DFT results

[ωB97M-V without VV10//ωB97X-D3(BJ)] gaseous Rh(MeCp)(cod), name: (1,5-cyclooctadiene)(methylcyclopentadienyl)rhodium (remark: not checked against measurements): static isotropic electronic polarizability α_iso = 27.7 Å³